Calculated properties

| Formula | Case | Theory | Remark | Net number of unpaired spins (0.4 Å apart) |
|---|---|---|---|---|
| isolated As⁰–Te⁰ atom pair | lowest-lying state found, unrestricted orbitals | scalar-relativistic r2SCAN | the basis may hold a barely bound electron too tightly | 1 |